{"formula": "TaSe2", "case": "sheet", "xc": "DFT-r2SCAN", "mean density of states in a window of roughly ±0.2 eV centred on EF [states/eV per atom]": 0.771}
{"formula": "B2 TmCd", "xc": "DFT-PBEsol", "mean density of states in a window of roughly ±0.2 eV centred on EF [states/eV per atom]": 4.133, "⟨vF⟩ [10⁵ m/s]": 0.894, "electron spin polarization in an energy window around EF [%]": -85.10, "largest local magnetic moment (spin contribution) [μB]": 1.294}